rhombohedral Cd7HgS7Se [R3m, no. 160], neutral Cd-site vacancy (site 7 of 7), 48-atom cell | r²SCAN+D4 (remark: doubtful: the moment doesn't fit the electron count, so bands are partly filled on this k-mesh) | net spin magnetization integrated over the cell 1.495 μ_B | highest spin moment of any atom 0.261 μ_B
LaCrS3 [Pnma] | GGA-PBEsol | calculated bandgap 0.00 eV
cubic KBaSb [F-43m, no. 216], Sb-site Si, 1 in 8 | PBEsol+D3(BJ) | net spin magnetization integrated over the cell 1 μ_B | highest spin moment of any atom 0.595 μ_B
monoclinic Ga4TeSeS2 [Pm, no. 6] | GW (G0W0 from r²SCAN) | calculated min. direct gap 2.134 eV
Sc2ZrAlC [P4/mmm] | LDA | electronic density of states near the Fermi level (within about 0.4 eV) 0.423 states/eV per atom
tetragonal Mg2OS [I-42d, no. 122] | TPSS (remark: doubtful: it includes the strain energy of another functional's geometry) | enthalpy of formation -2.03 eV/atom
rhombohedral tin sesquiselenide (Sn2Se3) [R-3c, no. 167], (0001) surface, 9.7 Å film | r²SCAN | electronic density of states near the Fermi level (within about 0.2 eV) 0.641 states/eV per atom
orthorhombic Sr2GdO4 [Pbam, no. 55] | GGA-PBEsol (remark: without LO-TO splitting) | maximum zone-center phonon frequency (no LO-TO splitting) 485 cm^-1
orthorhombic InGa2As3 [C2221, no. 20], (110) surface, 5.5 Å film | HISS | E_vac − E_CBM 3.31 eV
tetragonal Ba4SnP [P4/mmm, no. 123] | r²SCAN+SOC | electronic density of states near the Fermi level (within about 0.4 eV) 0.498 states/eV per atom
tetragonal Ca2Mg3La [P4/mmm, no. 123] | MS-PBEl (remark: doubtful: it includes the strain energy of another functional's geometry) | enthalpy of formation -0.07 eV/atom
Ru2NiGeSi2 [P4/mmm] | MACE-MPA-0 (machine-learned potential) | elastic stiffness c44 49.45 GPa | Voigt-Reuss-Hill Poisson ratio ν_VRH 0.378 | v_L (polycrystal) 6.054 km/s | transverse wave speed c_T in a polycrystalline solid 2.682 km/s | θ_D from the mean sound velocity 388.0 K
ScPtAl [Pnma], (001) surface, 15.0 Å film | r²SCAN+SOC (remark: doubtful: it includes the strain energy of another functional's geometry) | specific surface energy 1.74 J/m^2
Mg3BN3 [P4/mmm], (110) surface, 4.4 Å film | HSE06 | calculated min. direct gap 2.395 eV
rhombohedral Sc2Ga2AlN5 [R3m, no. 160], neutral interstitial F, 40-atom cell | r²SCAN+D3(BJ) | calculated energy separation between the highest filled and lowest empty states 0.000 eV
rhombohedral Sr2ScBiO6 [R-3, no. 148], (11-20) surface, 8.7 Å film | GGA-PBEsol | ionization potential 5.96 eV
trirutile lithium hexafluorogermanate, (100) surface, 9.2 Å film | r²SCAN+rVV10 | ionization potential 8.25 eV
B2 ScZn [Pm-3m] | HSE06 | electronic density of states near the Fermi level (within about 0.2 eV) 0.581 states/eV per atom | ⟨v_F⟩ 5.555 10⁵ m/s
BaTiO3 [Amm2], As substituting for Ti, 1 in 6 | vdW-DF-C09 (remark: doubtful: it includes the strain energy of another functional's geometry) | ΔE_sub 7.65 eV
Ta3Ti2VC6 [P-1], Hf substituting for Ta (site 2 of 2), 1 in 6 | GGA-PBEsol | electronic density of states near the Fermi level (within about 0.4 eV) 0.344 states/eV per atom
tetragonal cadmium indate (CdIn2O4) [I41/amd, no. 141], Cd-site Pt, 1 in 4 | r²SCAN+rVV10 (remark: doubtful: the run may have ended in a false, metastable or unconverged electronic or spin state) | calculated maximum bandgap in the neighbourhood of the Fermi energy 0.332 eV | calculated energy separation between the highest filled and lowest empty states 0.000 eV
orthorhombic NaScP2S6 [Fdd2, no. 43] | MS0 (remark: doubtful: it includes the strain energy of another functional's geometry) | enthalpy of formation -1.01 eV/atom
trigonal Pt2In3 [P-3m1, no. 164], In-site Cu (6-fold site), 1 in 18 | HSE06 | electronic density of states near the Fermi level (within about 0.4 eV) 0.206 states/eV per atom
trigonal RuCoPbO6 [P312, no. 149] | GGA-PBEsol | cell volume per atom 12.1 Å³ per atom
cubic ScZrZn2 [Fm-3m, no. 225], (110) surface, 11.6 Å film | PET-MAD-S 1.6 (machine-learned potential) | specific surface energy 1.57 J/m^2
Ba4GeTeBr2 [P2/m] | SG4 | bulk elastic modulus 21 GPa
pyrite-type GeN2 [Pa-3, no. 205], Ge-site Sn, 1 in 8 | optB88-vdW (remark: doubtful: it includes the strain energy of another functional's geometry) | ΔE_sub 0.97 eV
In3GaBi4 [P-43m], Ge substituting for Ga, 1 in 4 | r²SCAN | lattice constant a 6.468 angstrom | average bond length at the dopant site (10 nearest neighbors) 3.219 angstrom | ΔV_atom/V_atom 0.473 %
rhombohedral Y4TeSe2 [R-3m, no. 166] | r²SCAN | enthalpy of formation -1.60 eV/atom
orthorhombic ScCo2Ga3 [Cmcm, no. 63] | MACE-MPA-0 (machine-learned potential) | enthalpy of formation -0.42 eV/atom
rhombohedral GaAl2BAs4 [R3m, no. 160] | r²SCAN | lattice constant a 3.871 angstrom | unit-cell edge length c 38.13 angstrom
BaCuBSe3 [C2/m], (001) surface, 14.1 Å film | GGA-PBEsol | ionization potential 4.34 eV